Q: What does GGA-PBEsol give for neutral Ir on the Ni site (next to 8 Al) in IrPt2Ni3Al6 (space group P4mm, #99) (48-site supercell, all Δμ = 0 relative to the elemental phases)?
A: The energy of formation is -0.46 eV.

Task: estimate the OFR2 result for a neutral Ti vacancy (site 1 of 3) in Ti2Se3 (space group P-31c, #163) (40-atom supercell, Ti-rich conditions) (remark: doubtful: it includes the strain energy of another functional's geometry).
Answer: energy of formation 2.53 eV

Task: estimate the HSE result for a neutral Mo vacancy in VMoC (space group P3m1) (27-atom cell, from the pure elements) (remark: doubtful: it includes the strain energy of another functional's geometry).
Answer: energy of formation 3.69 eV

Task: estimate the SevenNet-0 (machine-learned potential) result for neutral Zr on the Hf site (site 1 of 2) in Hf3ZrO8 (space group P-42m, #111) (24-site supercell, all Δμ = 0 relative to the elemental phases).
Answer: energy of formation 0.59 eV

Q: What does rVV10 give for a neutral S vacancy (site 4 of 5) in Sn4PtS10 (space group P-3m1, #164) (45-site supercell, all Δμ = 0 relative to the elemental phases)?
A: The energy of formation is 1.40 eV.

Q: What does LDA give for a neutral Zr vacancy (15-fold site) in Zr3AlO (space group Cmcm) (30-atom cell, from the pure elements) (remark: doubtful: it includes the strain energy of another functional's geometry)?
A: The energy of formation is 2.94 eV.

Q: What does GGA-PBEsol give for neutral vanadium on the Pd site (site 1 of 4) in Hf2VPd9 (space group P4/mmm, #123) (24-site supercell, all Δμ = 0 relative to the elemental phases)?
A: The energy of formation is 0.86 eV.

Q: What does r²SCAN give for a neutral Ru self-interstitial in RuNiAl12 (space group Amm2, #38) (28-site supercell, all Δμ = 0 relative to the elemental phases)?
A: The energy of formation is -0.47 eV.

Q: What does r²SCAN give for a neutral Au self-interstitial in Ca3Au4Zn2In2 (space group P-3m1, #164) (33-site supercell, all Δμ = 0 relative to the elemental phases)?
A: The energy of formation is -0.23 eV.

Q: What does HSE give for a neutral N self-interstitial in Ca4Pd2N (space group I4/mmm, #139) (35-site supercell, all Δμ = 0 relative to the elemental phases) (remark: doubtful: it includes the strain energy of another functional's geometry)?
A: The energy of formation is 0.28 eV.

Q: What does GGA-PBEsol give for a neutral Li vacancy (site 1 of 3) in Li3LaAt6 (space group C2, #5) (30-site supercell, all Δμ = 0 relative to the elemental phases)?
A: The energy of formation is 2.88 eV.

Task: estimate the r2SCAN+SOC result for a neutral Ga vacancy (6-fold site) in Ba4Ga2O (space group P2_1/m, #11) (28-site supercell, all Δμ = 0 relative to the elemental phases) (remark: doubtful: it includes the strain energy of another functional's geometry).
Answer: energy of formation 1.20 eV

Task: estimate the r2SCAN+rVV10 result for a neutral In vacancy in Mg3Au2In (space group Pmc2_1, #26) (24-site supercell, all Δμ = 0 relative to the elemental phases).
Answer: energy of formation 0.81 eV

Task: estimate the HSE result for a neutral Si vacancy in Sn2Ge5Si (space group Cm) (32-atom cell, from the pure elements) (remark: doubtful: it includes the strain energy of another functional's geometry).
Answer: energy of formation 1.89 eV

Q: What does OFR2 give for a neutral Rh vacancy in Nb6MnRh (space group Pm-3) (32-atom cell, from the pure elements) (remark: doubtful: it includes the strain energy of another functional's geometry)?
A: The energy of formation is 4.74 eV.

Q: What does optPBE-vdW give for a neutral Sc vacancy (site 2 of 2) in ScAl2N3 (space group P3m1, #156) (48-site supercell, all Δμ = 0 relative to the elemental phases) (remark: doubtful)?
A: The energy of formation is 9.38 eV.